At the r2SCAN+rVV10 level, monoclinic Mn2SnS6 (C2/m) (calculated at 300 K) shows a κ-weighted median phonon group velocity for transport along the least conductive direction of 1.5 km/s and a median heat-carrier lifetime in the least thermally conductive direction of 63 ps.
According to DFT-r2SCAN, orthorhombic ErAsSe (Pnma) (calculated at 600 K) has a κ-weighted median phonon group velocity for transport along the least conductive direction of 1.5 km/s and a median heat-carrier lifetime in the least thermally conductive direction of 5.9 ps.